SnHf₂, thin (001)-oriented layer, ~14 Å thick
functional: TM
density of states within about 0.2 eV of the Fermi level: 1.168 states/eV per atom

CoV₁₁(001) surface (No. 71), 18.4 Å thick
functional: EV93
density of states within about 0.2 eV of the Fermi level: 1.304 states/eV per atom